Within harmonic transition-state theory on optB88-vdW//rev-vdW-DF2, the reaction Co(tmeda)Cl* + Al(C2H5)3Cl* → Co(tmeda)(C2H5)Cl* + Al(C2H5)2Cl* on Al/Co-terminated CoAl(110) (tmeda: tetramethylethylenediamine) (remark: the same calculation in rev-vdW-DF2 missed its lab check on barriers; the program warned about an electronic state; only an estimate, as no saddle converged) is found to have a log10 of the forward rate constant in s⁻¹ at 200 °C, per site at unit coverages of -7.4, a log10 of the forward rate constant in s⁻¹ at 300 °C, per site at unit coverages of -3.9, a log10 of the forward rate constant in s⁻¹ at 400 °C, per site at unit coverages of -1.4 and a base-10 logarithm of the per-site reverse rate constant in s⁻¹ at 300 °C and unit coverages of -2.7.

the water-phase oxidation of Si-H in SiH(NH2)2-H, a model cluster for hydrogen-rich nitride or for polysilazane, by H2O2 (multistep oxidation in 1 M etchant with 3 extra explicit solvent waters) was studied in LC-ωPBE-D3(BJ)/SMD//B3LYP-D4 (remark: this method missed its lab check), where its ΔG‡ of TS4 measured from the separated reactants at 25 °C (step with 3 H transfers) equals 24.5 kJ mol⁻¹, its G_rel of the 4th intermediate (adduct, 25 °C, separated reactants as reference) equals -40.3 kJ mol⁻¹, its Gibbs energy of the fifth transition state relative to the separated reactants (H-O forms, Si-H breaks and O-O breaks, 25 °C) equals 38.2 kJ/mol and its Gibbs free energy of the product complex relative to the separated reactants at 25 °C equals -476.9 kJ mol⁻¹.

an isolated Ir adatom on a 1T-ZrS2 monolayer was studied in HSE06//r²SCAN+rVV10 (remark: the same calculation in r2SCAN+rVV10 missed its lab check on barriers), where its lowest hopping diffusion barrier equals 0.552 eV.

The point defect Ga_Ti in cubic titanium nitride (TiN) (Fm-3m) was studied in optB86b-vdW on r²SCAN geometries (remark: not checked against measurements), where its dissolution energy of Ga with elemental bulk Ga and Ti as reference states equals 4.44 eV.

Within HSE06 ΔSCF on r²SCAN geometries, Al on Ga's site next to interstitial Be in wurtzite GaN (P63mc) (charge +2, atom: Be with 3 N at 1.67 to 1.68 Å, 1 Al at 2.24 Å and 5 Ga at 2.26 to 2.59 Å, part of the defect) (remark: such values missed their lab check, which had only other elements) is found to have a Be 1s BE shift referenced to the beryllium-on-gallium defect with charge -1 of 2.79 eV.

Within r²SCAN on HSE06 geometries, a nearest-neighbor Ca_Al–Ti_Al pair in wurtzite aluminum nitride (P63mc) (charge -1, spin 1/2, about Cs symmetry, nucleus: N with 3 Al at 1.86 to 1.87 Å and 1 Ti at 2.05 Å, 2.05 Å from the atom with the most spin) (remark: the sign means little, as η is near 1) is found to have a ¹⁴N nuclear quadrupole coupling constant of 0.35 MHz.

The band of the antisymmetric Ru-C stretch of CH bonded to two C and Ru (mixed with the skeletal bend at CH bonded to two C and Ru; one mode per cell) at the reacting site before the step O-Ru(C5H5)* + H2O + H2O → O-Ru(OH)* + CpH + H2O (earlier: RuCp2 binds at O-H and loses Cp as CpH) on α-cristobalite SiO2(101) surface with 4.9 single silanol groups per nm² (lateral cell size 1.6 nm²) was studied in r²SCAN+rVV10 (remark: such values missed their lab check in r2SCAN+rVV10), where its harmonic frequency equals 477 1/cm and its harmonic band position after H → D exchange equals 447 1/cm.

Within r²SCAN on HSE06 geometries, the point defect Mo_Al in corundum (alumina) (charge 0, spin 3/2, about C3 symmetry, nucleus: Al with 6 O at 1.84 to 2.02 Å, 2.7 Å from the atom with the most spin) (remark: the isotropic part lacks core polarization) is found to have an a_iso(²⁷Al) of -2.18 MHz and an axial part b of the aluminum-27 hyperfine interaction (A∥ = A_iso + 2b) of 0.70 MHz.

The band of the antisymmetric Hf-O stretch of O bonded to four Hf (mixed with the Hf-O stretch of OH bonded to two Hf; one mode per cell) at the reacting site after the step O-HfCl3* + H2O → O-HfCl2(OH)* + HCl (earlier: HfCl4 binds at O-H and loses Cl as HCl) on OH-covered monoclinic HfO2(-111) (2.3 terminal OH nm⁻², 2.3 bridging OH nm⁻²) (lateral cell size 1.3 nm²) was studied in r²SCAN+rVV10 (remark: the product may have lower forms; less sure, as it couples to atoms that were held), where its weight of the assigned motion in the band equals 38 %.

Within harmonic transition-state theory on RPBE//rev-vdW-DF2, splitting of chemisorbed CH2CHNCH2 into adsorbed CH2NCHCH and a hydrogen adatom on Al-terminated Ni2Al3(10-11) is found to have a decadic logarithm of the forward rate coefficient in s⁻¹ at 200 °C of 0.3, a decadic logarithm of the forward rate coefficient in s⁻¹ at 300 °C of 2.5, a decadic logarithm of the forward rate coefficient in s⁻¹ at 400 °C of 4.1, a base-10 logarithm of the per-site reverse rate constant in s⁻¹ at 300 °C and unit coverages of 3.9 and a common logarithm of the reaction probability per molecule striking the surface from the gas at 300 °C of 0.0.

the reaction H2O* + O* → 2 OH* on Ru/Si-terminated CsCl-type RuSi(110) precovered with 14.4 Si per nm² (0.97 nm² cell) was studied in rev-vdW-DF2 (remark: the surface itself rearranges), where its r(O···H) of the scissile bond in the transition structure equals 1.24 Å, its TS H···O distance (bond formation) equals 1.18 Å, its magnitude of the imaginary vibrational wavenumber at the saddle point, slab kept rigid equals 377 1/cm, its Bader charge on the adsorbate in the transition state (net) equals -1.68 e and its ΔZPE‡ (forward) equals -0.04 eV.

Within r²SCAN, the complex formed by a magnesium atom occupying a silicon lattice site and a vanadium atom occupying a silicon lattice site in 4H-silicon carbide (4H polytype, charge -2, C1 symmetry, local vibrational mode: the 2nd highest of 4, mostly of atoms other than the defect's Mg, in a phonon gap) (remark: its lab check passed, but had no case like this) is found to have a harmonic vibrational frequency of 704 1/cm and a harmonic frequency with ²⁶Mg replacing ²⁴Mg at the defect's Mg site of 702 1/cm.

thermal ALD of CuAl2 on Al/Cu-terminated θ-CuAl2(101) from [Cu(Me-amd)]2, then AlI3, then H2 (doses: 10 Pa for 2 s then 100 Pa for 10 s then 100 Pa for 10 s, with 5 s purges, Me-amd: N,N'-dimethylacetamidinate) was studied in a mean-field microkinetic model on r²SCAN+rVV10//rev-vdW-DF2 (worse than guessing on published processes) (remark: this model missed its lab check; growth from the precursor alone may be false; the precursor already loosens a ligand as it lands; the model has no sink for the precursor's carbon, so any that stays limits growth; saturation is unsure, as dense layers rebuild the surface; no growth of CuAl2, with solid C favoured; that may be false, as this functional puts deposition too far uphill; a gap in growth may be false, as a full layer can jam in the model), where its net Al gain per ALD cycle at a substrate temperature of 200 °C equals 0.00 atoms/nm² and its net Cu gain per ALD cycle at a substrate temperature of 200 °C equals 0.00 atoms/nm².

gaseous ScCl2(NHtBu) (name: (tert-butylamido)dichloroscandium) was studied in r²SCAN-D4//ωB97X-D3(BJ) (remark: not checked against measurements), where its vertical ionization potential equals 8.91 eV, its IE_ad (rearranged cation structure) equals 8.06 eV, its vertical electron affinity equals 0.95 eV, its AEA equals 1.16 eV and its VDE (anion) equals 1.35 eV.

Within r²SCAN, N_O-H complex near the a-Al2O3/a-In3GaZn2O8 interface (6.9 angstroms inside the In3GaZn2O8 (amorphous) from interface 1) (remark: one site in one model; includes a wider rearrangement of the stack; an unsure charge correction; its depth differs with its charge; not checked against measurements) is found to have an E_bind (> 0 if bound) relative to interstitial H 5.3 Å into amorphous In3GaZn2O8, E_F at VBM (a-In3GaZn2O8) of -0.25 eV and a H binding energy relative to interstitial H 5.3 Å into a-In3GaZn2O8, positive if bound, E_F at midgap of a-In3GaZn2O8 of -0.25 eV.

A nearest-neighbor S_O–H_i pair in beta-gallium oxide (C2/m) (oxygen site having 3 gallium neighbours, mean distance 1.91 Å, excess of spin-up over spin-down worth 0 μB at charge +3 and 1 μB at charge +2) was studied in HISS (remark: a lower electronic state was found; one charge is never the lowest (negative U); the pair isn't bound at some charges; one vibration describes it poorly; from an extrapolated curve; such values missed their lab check), where its Huang–Rhys factor S for relaxation in charge state +2 from the geometry of charge state +3 equals 73.